At the optB88-vdW//rev-vdW-DF2 level, HCOOH(ads) → CHOH(ads) + O(ads) on Ru(0001) at a C2H5 precoverage of 4.9 nm⁻² (lateral cell area: 1.02 nm²) (remark: the same calculation in rev-vdW-DF2 missed its lab check on clean surfaces' barriers; the layer has a lower arrangement that the search missed; the barrier may be too high, as the path starts above the reactants' lowest state; the search may have missed a lower arrangement of the layer) shows an activation barrier from the adsorbed reactant of 1.09 eV, an energy of the transition state relative to the gas-phase reactant of 0.35 eV and an energy of the transition state less that on the clean surface, both relative to the gas of 0.59 eV.
According to optB88-vdW//rev-vdW-DF2, the reaction SiH3N(CH3)2* → N(CH3)2* + SiH3* on Ni-terminated δ-Ni2Si(100) (axes b < a < c) precovered with 13.4 Si per nm² (lateral cell area: 1.05 nm²) (remark: the same calculation in rev-vdW-DF2 missed its lab check on clean surfaces' barriers; the surface itself rearranges) has an activation barrier from the adsorbed reactant of 0.56 eV and an energy of the transition state relative to the gas-phase reactant of -0.40 eV.
According to optB88-vdW//rev-vdW-DF2, AlH(CH3)2(ads) → Al(CH3)2(ads) + H(ads) on acac-precovered (2.5 nm⁻²) Al/Sc-terminated Al3Sc(111) (2.03 nm² cell, acac: acetylacetonate) (remark: the same calculation in rev-vdW-DF2 missed its lab check on clean surfaces' barriers; the layer rearranges into a higher form than its reference, and a lower one may exist) has an activation barrier from the adsorbed reactant of 0.34 eV, a reverse activation barrier from the separately adsorbed products of 1.08 eV and an energy of the transition state relative to the gas-phase reactant of -1.10 eV.
According to optB88-vdW//rev-vdW-DF2, the decomposition of surface-bound MoO2F2 to surface-bound MoOF2 and O on Mo(110) already carrying 10.7 O adatoms per nm² (lateral cell area: 1.12 nm²) (remark: the same calculation in rev-vdW-DF2 missed its lab check on clean surfaces' barriers; the layer rearranges into a higher form than its reference, and a lower one may exist; the layer has a lower arrangement that the search missed; the barrier may be far too high, as the path may not begin at the reactant's lowest pose) has an activation barrier from the adsorbed reactant of 0.90 eV.
At the r²SCAN+rVV10//rev-vdW-DF2 level, the reaction Al(iPr-amd)(C2H5)2* → Al(iPr-amd)(C2H5)* + C2H5* on Al-terminated Ni2Al3(10-11) (iPr-amd: N,N'-diisopropylacetamidinate) (remark: the same calculation in rev-vdW-DF2 missed its lab check) shows an activation barrier from the adsorbed reactant of 1.03 eV and an energy of the transition state relative to the gas-phase reactant of -0.88 eV.
According to optB88-vdW//rev-vdW-DF2, the dissociation of SiBr3CH3* into SiBr2CH3* and Br* on the Si-terminated HfSi(210) surface (lattice parameters b < c < a) (remark: the same calculation in rev-vdW-DF2 missed its lab check; the saddle is mainly another motion than the bond's breaking) has an activation barrier from the adsorbed reactant of 0.19 eV and an energy of the transition state relative to the gas-phase reactant of -0.79 eV.
At the optB88-vdW//rev-vdW-DF2 level, the reaction of adsorbed Hf(NH)I4 to give adsorbed Hf(HI)NI3 on a slab of HfN(100) terminated by Hf/N (remark: the same calculation in rev-vdW-DF2 missed its lab check; the path's real top is probably higher; only an estimate, as no saddle converged) shows an activation barrier from the adsorbed reactant of 2.06 eV.
At the rev-vdW-DF2 level, the reaction Mo(N(CH3)2)4* → Mo(CH3NCH2)(N(CH3)2)3* + H* on Si-terminated tetragonal MoSi2(112) precovered with 6.1 Cl per nm² (lateral cell area: 1.65 nm²) (remark: this method missed its lab check on clean surfaces' barriers; the surface itself rearranges; includes a transfer of charge that depends on the cell, and is probably overstated; the layer rearranges into a higher form than its reference, and a lower one may exist; the search may have missed a lower arrangement of the layer; may include a further rebuilding of the surface) shows an activation barrier from the adsorbed reactant of 1.18 eV.
At the rev-vdW-DF2 level, the elementary step CHCCHCHC* + * → CCHCHC* + CH* on Pt(111) (remark: this method missed its lab check; the saddle has no imaginary mode on a rigid slab) shows an activation barrier from the adsorbed reactant of 1.32 eV.
According to RPBE//rev-vdW-DF2, the Ni(CH2CHCH2)2* → Ni(CH2CHCH2)(CH2CHCH)* + H* step on NiSi2(111) with Si termination and 7.8 H per nm² preadsorbed (lateral cell area: 1.15 nm²) (remark: the layer rearranges into a higher form than its reference, and a lower one may exist; the barrier may be too high, as the path starts above the reactants' lowest state) has an activation barrier from the adsorbed reactant of 1.85 eV.
According to rev-vdW-DF2, the surface reaction TiCl2_ads → TiCl_ads + Cl_ads on Ti5Si3(0001), Si/Ti termination (remark: this method missed its lab check; the program warned about an electronic state) has an activation barrier from the adsorbed reactant of 0.35 eV.
At the r²SCAN+rVV10//rev-vdW-DF2 level, the reaction AlH3(N(CH3)3)* → AlH3* + N(CH3)3* on Al/Rh-terminated RhAl(110) precovered with 15.8 Al per nm² (lateral cell area: 1.01 nm²) (remark: the same calculation in rev-vdW-DF2 missed its lab check on clean surfaces' barriers; the surface itself rearranges; an adsorbed state may be short-lived; the barrier may be too high, as the path starts above the reactants' lowest state) shows an activation barrier from the adsorbed reactant of 0.83 eV.
According to RPBE//rev-vdW-DF2, the reaction Al(acac)Cl* → Al(acac)* + Cl* on Al-terminated NiAl(100) (acac: acetylacetonate) (remark: an earlier saddle may be higher) has an activation barrier from the adsorbed reactant of 0.80 eV.
At the r²SCAN+rVV10//rev-vdW-DF2 level, the reaction HCHO* → CH2* + O* on Rh(111) precovered with 9.9 CO per nm² (1.01 nm² cell) (remark: the same calculation in rev-vdW-DF2 missed its lab check on clean surfaces' barriers; the slab's lower magnetic state isn't used) shows an activation barrier from the adsorbed reactant of 1.50 eV, a reverse activation barrier from the separately adsorbed products of 1.28 eV, an energy of the transition state relative to the gas-phase reactant of 0.46 eV and an energy of the transition state less that on the clean surface, both relative to the gas of 0.71 eV.
At the optB88-vdW//rev-vdW-DF2 level, the reaction SiH3Cl* → SiH2Cl* + H* on Si-terminated MnP-type RhSi(011) (axes b < a < c) precovered with 4.4 CH2CHCH2 per nm² (lateral cell area: 1.58 nm²) (remark: the same calculation in rev-vdW-DF2 missed its lab check on clean surfaces' barriers; an adsorbed state may be short-lived; the layer rearranges into a higher form than its reference, and a lower one may exist; DFT didn't follow the whole path) shows an activation barrier from the adsorbed reactant of 0.89 eV.
At the rev-vdW-DF2 level, the reaction Ir(hfac)(CO)2* → Ir(CF3C(O)CC(CF3)O)(CO)2* + H* on Ir(211) precovered with 4.4 Al per nm² (1.82 nm² cell, hfac: hexafluoroacetylacetonate) (remark: this method missed its lab check on clean surfaces' barriers; it may split as it lands; the barrier may be too high, as the path starts above the reactants' lowest state) shows an activation barrier from the adsorbed reactant of 1.44 eV.
At the RPBE//rev-vdW-DF2 level, CH3CCHNCH3* → CH3NCHCCH2* + H*, Al/Cu-terminated θ-CuAl2(101) (remark: the surface itself rearranges) shows an activation barrier from the adsorbed reactant of 1.41 eV.
According to RPBE//rev-vdW-DF2, Mo–Cl bond cleavage in MoCl* on Si-terminated Mo3Si(110) precovered to 5.9 O per nm² (lateral cell area: 1.35 nm²) (remark: the barrier may be too high, as the path starts above the reactants' lowest state; the layer rearranges into a higher form than its reference, and a lower one may exist) has an activation barrier from the adsorbed reactant of 1.09 eV and an energy of the transition state less that on the clean surface, both relative to the gas of -0.18 eV.
According to rev-vdW-DF2, SiFI3* → SiI3* + F* on the Si-terminated Mo5Si3(110) surface (remark: this method missed its lab check; the path may rise further; only an estimate, as no saddle converged; further bonds break past the saddle) has an activation barrier from the adsorbed reactant of 0.03 eV and an energy of the transition state relative to the gas-phase reactant of -0.78 eV.
At the optB88-vdW//rev-vdW-DF2 level, the elementary step W(CH3)(CH)* + * → W(CH3)* + CH* on W(110) (remark: the same calculation in rev-vdW-DF2 missed its lab check) shows an activation barrier from the adsorbed reactant of 0.80 eV.
At the optB88-vdW//rev-vdW-DF2 level, the reaction SiHCl3* → SiHCl2* + Cl* on Si-terminated TaSi2(10-12) precovered with 6.5 I per nm² (1.53 nm² cell) (remark: the same calculation in rev-vdW-DF2 missed its lab check on clean surfaces' barriers; the surface itself rearranges; an adsorbed state may be short-lived; the layer rearranges into a higher form than its reference, and a lower one may exist; the search may have missed a lower arrangement of the layer) shows an activation barrier from the adsorbed reactant of 2.95 eV.
According to RPBE//rev-vdW-DF2, the elementary step AlCl3* → AlCl2* + Cl* on the Al-terminated (110) surface of Al3Ta at a preadsorbed Al coverage of 17.2 nm⁻² (lateral cell area: 1.4 nm²) (remark: the saddle has no imaginary mode on a rigid slab) has an activation barrier from the adsorbed reactant of 0.26 eV, an energy of the transition state relative to the gas-phase reactant of -0.18 eV and an energy of the transition state less that on the clean surface, both relative to the gas of 0.83 eV.
According to r²SCAN+rVV10//rev-vdW-DF2, CH3CCH2* dissociating to CH2CCH2* + H* on Al/Cu-terminated η2-CuAl(001) (b < c < a) (remark: the same calculation in rev-vdW-DF2 missed its lab check) has an activation barrier from the adsorbed reactant of 0.78 eV.
At the r²SCAN+rVV10//rev-vdW-DF2 level, the reaction HF* → F* + H* on Ru/Si-terminated CsCl-type RuSi(110) precovered with 10.3 F per nm² (lateral cell area: 0.97 nm²) (remark: the same calculation in rev-vdW-DF2 missed its lab check on clean surfaces' barriers; the surface itself rearranges; the layer rearranges into a lower form than its reference; the layer has a lower arrangement that the search missed; the barrier may be too high, as the path starts above the reactants' lowest state; counts from the reactant's rearranged layer; the top may be too high, as its layer is in a higher form than the reactant's; the search may have missed a lower arrangement of the layer; may include a further rebuilding of the surface; the layer is metastable; a lower path, on which other bonds change too, may exist) shows an activation barrier from the adsorbed reactant of 2.26 eV.
According to r²SCAN+rVV10//rev-vdW-DF2, Si3H8(ads) → SiH3SiH2SiH2(ads) + H(ads) over Cp-precovered (1.9 per nm²) Ni/Si-terminated NiSi(111) (lateral cell area: 1.54 nm²) (remark: the same calculation in rev-vdW-DF2 missed its lab check on clean surfaces' barriers; getting through the layer probably has a higher barrier; the top lies below the separated reactants or products) has an activation barrier from the adsorbed reactant of -0.03 eV, a reverse activation barrier from the separately adsorbed products of 1.45 eV and an energy of the transition state relative to the gas-phase reactant of -0.61 eV.
At the RPBE//rev-vdW-DF2 level, the formation of SiH3SiH2SiH2* and H* from Si3H8* on the Co/Si-terminated CoSi(100) slab with Cl preadsorbed at an areal density of 8.5 nm⁻² (lateral cell area: 1.17 nm²) (remark: the surface itself rearranges; it may split as it lands; the layer rearranges into a higher form than its reference, and a lower one may exist; the reactant is unbound in this method, so this means little) shows an activation barrier from the adsorbed reactant of 1.85 eV.
At the optB88-vdW//rev-vdW-DF2 level, the elementary step Al(CH3)2Cl* → Al(CH3)2* + Cl* on the Al-terminated (100) surface of RuAl at a preadsorbed Al coverage of 14.9 nm⁻² (lateral cell area: 1.07 nm²) (remark: the same calculation in rev-vdW-DF2 missed its lab check on clean surfaces' barriers; the layer is metastable) shows an activation barrier from the adsorbed reactant of 0.26 eV, an energy of the transition state relative to the gas-phase reactant of -1.00 eV and an energy of the transition state less that on the clean surface, both relative to the gas of 0.28 eV.
According to r²SCAN+rVV10//rev-vdW-DF2, the elementary step WOF4* → WOF3* + F* on the Si termination of tetragonal WSi2(112) at 12.1 nm⁻² O precoverage (lateral cell area: 1.24 nm²) (remark: the same calculation in rev-vdW-DF2 missed its lab check on clean surfaces' barriers; the surface itself rearranges; an adsorbed state may be short-lived; it may split as it lands; the barrier may be too high, as the path starts above the reactants' lowest state; the layer rearranges into a higher form than its reference, and a lower one may exist; may include a further rebuilding of the surface; DFT didn't follow the whole path; an earlier saddle may be higher) has an activation barrier from the adsorbed reactant of 0.31 eV.
At the r²SCAN+rVV10//rev-vdW-DF2 level, the reaction SiCl2I2* → SiClI2* + Cl* on Si-terminated ZrSi2(021) (axes c < a < b) (remark: the same calculation in rev-vdW-DF2 missed its lab check; the path may rise further; only an estimate, as no saddle converged) shows an activation barrier from the adsorbed reactant of 0.15 eV and an energy of the transition state relative to the gas-phase reactant of -0.47 eV.